Computed values

Formula  Space group  System  Functional  Epitaxial strain on Fe(001) (best simple match) [%]  Lattice mismatch strain on Fe(001) (best symmetry-preserving match) [%]  Misfit strain for the best simple symmetry-preserving match to Fe(001) [%]  Minimal coincident interface area (MCIA) with Fe(001) at 2% tolerance [Å²]
scandium nickel phosphide ScNi2P2  I4/mmm, no. 139  substrate: Fe(001)  r2SCAN meta-GGA  8.4  8.4  8.4  140